pristine Ir(111), N atom (in H3N2; bonded to 2 H and N, and to Ir of the surface) of the adsorbed product of the step N2H4 → NHNH2* + H* (N2H4 dissociates at a bond to H), coverage = 0.98/nm2 by PBEsol ΔSCF on r2SCAN+rVV10 geometries (remark: the product may have lower forms) → E$_B$(N 1s) (E$_F$ = 0, calibrated to one experimental line) 400.82 eV
reactant complex of the gas-phase protolysis MoCp(CO)2(NO) + HCOOH → Mo(HCOO)(CO)2(NO) + CpH, singlet spin state by ωB97X-D3(BJ) → r_H–C (bond formed during the reaction) 4.52 Å, H-C MBO (bond formed on reaction) 0.00
gas-phase reaction V(NiPr2)4 → VH(NiPr2)3 + iPrN=CMe2 by PBE0-D3(BJ) (remark: not checked against measurements) → H$_{TS}$ − H$_{reactants}$ at 298 K, single step 202.0 kJ mol⁻¹, activation entropy ΔS‡ at T = 298 K and p = 1 bar for a single step -8 J/(mol K)
amorphous Al$_2$O$_3$ film between (110)-oriented tungsten electrodes, Al atom (bonded to 4 O at 1.76 to 1.79 Å; 5.3 Å into the amorphous Al2O3 from the electrode's outer plane) in a stack by r2SCAN ΔSCF (remark: atoms' shifts narrowly missed their lab check; one small model of the interface; the stack has a lower, rebuilt form; the oxide's binding energies are probably too high) → E$_B$(Al 2p) relative to E$_F$, calibrated to one measured peak 75.46 eV
substitution of H$_2$O in [Mg(H$_2$O)$_6$]²⁺ by Cl⁻ to give [MgCl(H$_2$O)$_5$]⁺ in water by PBE0-D3(BJ)/SMD//B3LYP-D4 with 12 explicit outer waters (remark: the same calculation in ωB97M-V/SMD missed its lab check; the method's mean absolute error on like measurements is 2.2 log units) → common logarithm of the equilibrium binding constant at 25 °C -2.2
wurtzite GaN (space group P63mc), Pt on Ga's site, neutral, 3 unpaired electrons, 1e20 defects/cm³, averaged over directions by r2SCAN + T-matrix and Boltzmann transport (remark: this method missed its lab check; leaves out scattering by the defect's spin or reorientation) → κ$_{lat}$ at 300 K with boundary scattering (L = 20 nm) 16.9 W/m-K, κ$_{lat}$ at 300 K with boundary scattering (L = 100 nm) 36.2 W/m-K, κ$_{lat}$ at 300 K with boundary scattering (L = 1000 nm) 60.1 W/m-K
amorphous form of InGaZnO$_4$, O atom (neighbours Ga at 1.84 Å (which has 4 O), In at 2.09 Å (5 O), In at 2.13 Å (4 O); 2.38 Å from the defect) at an O vacancy (charge +1; the missing O was bonded to 2 In, 1 Ga and 1 Zn; nearest metals In at 1.8 Å, In at 2.1 Å, Ga at 2.1 Å, Zn at 2.7 Å and In at 3.1 Å) by HSE06 on r2SCAN geometries (remark: not checked against measurements; a learned potential made the glass) → ¹⁷O Fermi contact term -70.0 MHz, principal ¹⁷O HFCC (smallest in magnitude) -54.0 MHz, ¹⁷O hyperfine tensor eigenvalue of second-largest magnitude -54.0 MHz, principal value of A(¹⁷O) with the largest magnitude -101 MHz
Pd_3 cluster supported on a WSe$_2$ monolayer, not reacted with the substrate by rev-vdW-DF2 (remark: the same calculation in r2SCAN+rVV10 missed its lab check) → energy of the heaped or upright form less the flat-lying form 0.82 eV
amorphous mixed oxide of indium, gallium and zinc in the atomic proportions 2:2:1, H atom (of a hydroxyl; nearest O at 0.970 and 2.11 Å; its O has Zn at 2.04 Å (which has 5 O), In at 2.23 Å (6 O), In at 2.38 Å (7 O)) at interstitial H (charge +1; as a hydroxyl; nearest metals In at 2.5 Å, In at 2.7 Å, In at 2.7 Å, In at 2.7 Å and Zn at 2.7 Å) by LAK on r2SCAN geometries (remark: such values missed their lab check, which had only other elements; a learned potential made the glass; includes a lasting rearrangement of the glass) → ²H quadrupolar coupling constant (C_Q) 0.278 MHz, EFG asymmetry parameter η 0.05
gaseous GaCl2(AsH3)⁻, singlet, anion of: (arsine)dichlorogallium by ωB97X-D3(BJ) → shortest Ga–Cl bond length (central atom to ligand) 2.379 Å, center-to-ligand d$_{max}$(Ga–Cl) 2.402 Å, distance between the gallium and arsenic atoms 3.296 Å, smallest As–Ga–Cl bond angle 69 deg, max. bond angle As-Ga-Cl 78 deg, θ(Cl–Ga–Cl) 97 deg
BaTiO$_3$ in the perovskite structure with 1 vacant Ti site and 2 vacant O sites for every 8 formula units, lowest-energy config. found, stress = 0, SG Cm, pseudocubic a ≤ b ≤ c by PBEsol on r2SCAN+rVV10 geometries (remark: this method missed its lab check) → ion-clamped dielectric constant in the a direction 5.45, high-frequency dielectric constant along b 5.45, optical dielectric constant along the c axis 5.21
interstitial H in a heterostructure of monoclinic HfO$_2$(001) between TiN(111) electrodes, 0.9 angstrom from the electrode's outer atomic plane at interface no. 1, 6.3×10¹³ per square centimetre by LAK (remark: one site in one model; not checked against measurements) → defect formation energy at the electrode Fermi level, referenced to H$_2$ molecules -0.63 eV